amorphous SiO2 with 4.1 OH per nm², reaction O-H* + SiMe(NMe2)3 → O-SiMe(NMe2)2* + HNMe2 (first ligand exchange), 1.45 nm² cell by r²SCAN+rVV10 (remark: one patch of a glass that a learned potential made) -> zero-point correction to the activation barrier (from the adsorbed state) 0.04 eV, zero-point correction to the transition-state energy (relative to the separated reactants) 0.10 eV, zero-point correction to the adsorption energy before reaction 0.07 eV, zero-point correction to the reaction energy (from the separated reactants to the separated products) 0.02 eV